Compound	Symmetry	System	Functional	Remark	Result
SnAgLi2	#216	-	r2SCAN + Boltzmann transport with electron-phonon scattering	this method missed its lab check	phonon contribution to the electrical resistivity at 295 K 8.99 micro-ohm cm; electron mean free path λ at 295 K, from the ρλ product and the phonon-limited resistivity 13.5 nm
the reaction Ni(PF3)3* → Ni(PF3)2* + PF3* on Al/Ni-terminated NiAl(110)	-	-	r2SCAN+rVV10//rev-vdW-DF2	this method puts whole depositions too far uphill	reaction energy relative to isolated adsorbed species, without coadsorbate interactions -0.39 eV
gas-phase DEA reaction MgCl(NCO) + e⁻ → Mg(NCO)⁻ + Cl	-	-	ωB97M-V//ωB97X-D3(BJ)	not checked against measurements	0 K thermochemical limit for the reaction 3.15 eV
a-SiO2 (4.1 OH/nm²)	-	reaction O-H* + Hf(NMe2)4 → O-Hf(NMe2)3* + HNMe2 (Hf(NMe2)4 = tetrakis(dimethylamido)hafnium) at a full inhibitor layer of dichlorodimethylsilane (bound by SiMe2Cl2 + H* → SiC2H6Cl* + HCl; 2.8 per nm²), surface cell area 1.45 nm²	optB88-vdW//r2SCAN+rVV10	not checked against measurements; from a constrained structure, not a true saddle; one patch of a glass that a learned potential made; the slab has a lower form	apparent activation energy relative to the separated reactants -0.77 eV; activation barrier relative to the adsorbed state 0.15 eV
hydroxylated alpha-phase Al2O3 (0001) with 15.3 × 10¹⁴ bridging OH groups per cm²	-	surface O atom (bonded to 2 Al, and to Hf of the adsorbate; accepting an H bond from O; level with the adsorbate-free surface's top heavy atom) beside the adsorbed product of the step O-HfCl3* + H2O → O-HfCl2(OH)* + HCl (earlier: HfCl4 binds at O-H and loses Cl as HCl), at a coverage of 0.73/nm²	r2SCAN on r2SCAN+rVV10 geometries	the product may have lower forms	ground-state q_Bader(O) -1.47 e; final-state Bader charge of O, including the core-hole charge -0.86 e
m-HfO2 (-101) twin boundary	-	-	r²SCAN	not checked against measurements	interfacial work of separation 2.49 J m-2
O interstitial in amorphous In-Ga-Zn-O (In:Ga:Zn = 4:2:3)	-	site that at defect charge 0 hosts a peroxo group, with two O–In bonds of 2.11 and 2.29 Å from one O and two of 2.17 and 2.21 Å from the other	DD-PBE0	a learned potential made the glass; not checked against measurements, and a related check on crystals missed; a single hole may be bound too weakly; one site in one model	effective two-electron correlation energy (U_eff) -0.50 eV
4H-SiC(0001) surface with one OH group bonded to each topmost Si	-	(dimethylamino)trimethylsilane adsorbed, 0.98 nm² supercell, gas pressure 10 Pa	transition-state theory on ωB97M-V//r2SCAN+rVV10	not checked against measurements; on the hexagonally stacked one of this polytype's two terraces	log10 of the equilibrium fractional coverage by the intact molecule at 250 °C, ignoring reactions -7.9
CO-covered Al/Co-terminated CoAl(110)	-	supercell area of 0.91 nm²	optB88-vdW//rev-vdW-DF2	not checked against measurements; at best metastable in rev-vdW-DF2; a forced packing, past saturation; lies above a mixture of thinner and denser layers in rev-vdW-DF2	integral adsorption energy per adsorbate at 14.3 nm⁻² (negative if bound) -1.10 eV
porous organosilicate glass (SiCOH) with two methyl groups to three Si (modelled as Si27C18O45H54)	-	reaction Si-CH3 + H2O → Si-OH + CH4 of one molecule with one Si-CH3 bond, at one 1.84 Å bond picked for a low transition state, with the attacked Si bonded to 3 O and 1 C, and the leaving C to 3 H and 1 Si at angles of 110°, 111° and 111° to the bond	rev-vdW-DF2 on r2SCAN+rVV10 geometries	not checked against measurements; the glass is a bond-switching model; includes a lasting rearrangement of the glass	pre-reactive complex energy relative to the separated reactants (free molecule and empty glass) -0.28 eV
wurtzite AlN with Zn on 4.17% of the cation sites and Si on 4.17% of the cation sites	-	stress-free, one quasi-random Al44Zn2Si2N48 cell, uniform polarization reversal through the layered hexagonal structure	HSE06 on r2SCAN+rVV10 geometries	-	calculated band gap E_g (at the transition state) 4.5 eV
Cr-doped zinc-blende AlN (41.7% of cations replaced)	-	zero pressure, one Al28Cr20N48 SQS	r2SCAN+rVV10	an electronic state is unsure	ECN of Al 4.0; average first-shell bond length of Al 1.887 Å; ECN of Cr 4.0; average first-shell bond length of Cr 1.942 Å; ECN of N 4.0; average first-shell bond length of N 1.907 Å
the reaction Si3H8* → SiH3SiH2SiH2* + H* on Si-terminated tetragonal WSi2(112)	-	-	harmonic transition-state theory on r2SCAN+rVV10//rev-vdW-DF2	the same calculation in rev-vdW-DF2 missed its lab check on barriers	log10(k_f/s⁻¹) at 200 °C 9.5; log10(k_f/s⁻¹) at 300 °C 9.8; log10(k_f/s⁻¹) at 400 °C 10.1; log10 of the site-normalized backward rate constant in s⁻¹ at unit coverages, 300 °C -1.9; log10 of the reactive sticking coefficient at 300 °C -2.3
Cu	Fm-3m	free-standing 0.76 nm diameter [110] nanowire, 10 atoms per repeat	r²SCAN	-	mean change in bond length after relaxation, relative to the as-cut structure -1.4 %; max. NW cross-sectional width (nucleus to nucleus) 6.4 Å
clean Ru(0001) surface	-	Cl atom (bonded to Zr, and to Ru of the surface; one of 2 alike) of intact adsorbed ZrCl4, at a coverage of 0.99/nm²	r2SCAN+rVV10	-	bonded Cl–Zr distance 2.52 Å; d(Cl–Ru_surf) 2.54 Å; vertical distance above the highest heavy atom of the adsorbate-free surface 2.6 Å
Si36N22C28H54 model of a-SiCN:H at 39 at% H	-	one CO2 molecule, at the saddle point in the ring of 12 Si, 5 C and 7 N atoms forming one cell's bottleneck, centered 1.79 Å from the closest atom of the undeformed glass, with a closest contact of 1.99 Å between O and H	r2SCAN+rVV10	the glass is a bond-switching model; for the intact gas, which may also react with the glass	7th highest harmonic frequency of the guest (host atoms fixed) 220 cm⁻¹; 8th highest harmonic frequency of the guest (host atoms fixed) 100 cm⁻¹
beta-Si3N4	P63/m	Ti on Si's site next to a vacancy of N, charge -2, spin 1/2, on the N site with 3 Si at a mean 1.74 Å, about Cs symmetry, nucleus: N with 2 Si at 1.67 to 1.68 Å and 1 Ti at 2.00 Å, 2.0 Å from the atom with the most spin	PBEsol on HSE06 geometries	-	¹⁴N isotropic hyperfine coupling constant -4.82 MHz; ¹⁴N anisotropic hyperfine constant b (A∥ = a + 2b) 0.69 MHz; quadrupolar coupling constant C_Q for nitrogen-14 1.16 MHz; site spin magnetisation (Voronoi-cell integration) 0.018 electrons
interstitial C near the interface of SiO2 on the polar faces of 4H-SiC	-	4.2 Å into the 4H-SiC from interface 1, the Si face, (0001), of 4H-SiC against SiO2, bonded to 1 C + 2 Si at charge +2, bonded to 1 C + 3 Si at charge -2	HSE06	one site in one model; a lower state of another sort isn't counted; this method missed its lab check	ε(+2/+1) − E_VBM, 4H-SiC 0.73 eV; +2/+1 transition level below the CBM of 4H-SiC 2.40 eV; ε(+2/+1) − E_VBM, a-SiO2 2.85 eV; (+2/+1) charge transition level below the CBM of amorphous SiO2 4.62 eV; ε(+1/0) − E_VBM, 4H-SiC 1.51 eV; +1/0 transition level below the CBM of 4H-SiC 1.62 eV
amorphous TiO2 with 4.1 OH per nm², carrying the product of O-H* + MoF6 → O-MoF5* + HF (with that O pulled off the surface in the product's settled form)	-	reaction MoOF5* + H2 → MoHF5(OH)*, 1.46 nm² cell, gas at 10 Pa	transition-state theory on HSE06-D3(BJ)//r2SCAN+rVV10	not checked against measurements; one patch of a glass that a learned potential made; the precursor's own reaction is doubtful; the product can fall back, so it assumes a further step that takes 1 s; the reference surface relaxed to a lower form; with estimated vibrations	base-10 logarithm of the per-site net rate in s⁻¹ at 150 °C, assuming no competing reactions -24.4; base-10 logarithm of the per-site net rate in s⁻¹ at 250 °C, assuming no competing reactions -20.7; base-10 logarithm of the per-site net rate in s⁻¹ at 350 °C, assuming no competing reactions -19.2; base-10 logarithm of the per-site net rate in s⁻¹ at 450 °C, assuming no competing reactions -18.2
phosphosilicate glass (PSG) with P:Si = 1:8 (Si32P4O74 model)	-	one H2O molecule, site of lowest insertion energy in one supercell, nearest atom of the unperturbed glass 2.42 Å from its center, tightest contact H–O 1.67 Å	rev-vdW-DF2 on r2SCAN+rVV10 geometries	not checked against measurements; the glass is a bond-switching model	solution energy (relative to the free gas, negative if bound) -0.48 eV
diamond cubic elemental silicon	#227	Ge–vacancy pair (V_Si–Ge_Si), charge -1, spin 3/2, about C3v symmetry, nucleus: Ge with 3 Si at 2.44 Å, part of the defect, 3.43 Å from the atom with the most spin	HSE06	the ground state is unsure; the isotropic part lacks core polarization	isotropic hyperfine coupling A_iso of the ⁷³Ge nucleus -95.5 MHz; anisotropic ⁷³Ge hyperfine coupling constant b (A∥ = a + 2b) -3.94 MHz
layer of adsorbed CN on aluminum-terminated RuAl (100)	-	supercell area of 1.07 nm²	rev-vdW-DF2	-	work function at a coverage of 0.9 per nm² 3.84 eV; layer-averaged Bader charge of the adsorbates at a surface density of 0.9 nm⁻² -1.07 e; work function at a coverage of 3.7 per nm² 4.91 eV; layer-averaged Bader charge of the adsorbates at a surface density of 3.7 nm⁻² -1.03 e; work function at a coverage of 5.6 per nm² 5.39 eV; layer-averaged Bader charge of the adsorbates at a surface density of 5.6 nm⁻² -1.00 e
layered hexagonal Al0.67Sc0.33N doped with 8.33 cat% Ga, held flat	-	pinned to the wurtzite polymorph's (0001) surface mesh, biaxial in-plane strain of +2%, cation disorder from a single Al28Sc16Ga4N48 SQS	GGA-PBEsol	not checked against measurements	unit-cell dimension a 3.337 Å; c 4.415 Å
SiH3N(CH3)2* → N(CH3)2* + SiH3* on the Si-terminated C49-TiSi2(021) surface (a < c < b)	-	-	r2SCAN+rVV10//rev-vdW-DF2	not checked against measurements; the surface itself rearranges	reaction energy relative to isolated adsorbed species, without coadsorbate interactions -0.71 eV